Simulation summary

| Compound | System | Functional | Remark | ⁹¹Zr dipolar hyperfine term T (A∥ = a_iso + 2T) [MHz] |
|---|---|---|---|---|
| baddeleyite (ZrO2) | germanium-for-zirconium substitution (Ge_Zr), charge -1, spin 1/2, about C1 symmetry, nucleus: Zr with 7 O at 2.04 to 2.28 Å, 3.65 Å from the atom with the most spin | hybrid DFT (HSE06) | this charge is never the stable one; the isotropic part lacks core polarization | -1.43 |